First-principles data

Formula	Symmetry	Theory	K_0 [GPa]
YAgIn	P-6m2	r²SCAN	72